Simulation summary

Crystal	Symmetry	Functional	Volume per atom [Å3/atom]
SiSbS3	No. 148	rev-vdW-DF2	23.3